First-principles data

amorphous-phase InGaZnO<sub>4</sub>, O atom (bonded to 1 In and 2 Ga; 3.08 Å from the defect) at an O vacancy with one H 2.4 Å away (charge -1; as H on metal; the missing O was bonded to 3 In and 1 Ga; the metals nearest to the vacant site are Ga at 1.4 Å, In at 1.9 Å, In at 2.1 Å, In at 2.5 Å and Ga at 3.4 Å) by DFT (r2SCAN) (remark: not checked against measurements; a learned potential made the glass; it may ionize in a larger cell; metals trap two of the electrons, and in HSE06 such forms are almost never as stable as charge +1; without the cell's charged background, about 0.2 eV higher per unit of positive charge; with the core hole its sign may differ) -> initial-state O 1s core-level binding energy shift relative to the O average in the defect-free film 0.18 eV, O 1s binding energy shift in the initial-state approximation, relative to the same atom without the defect -0.07 eV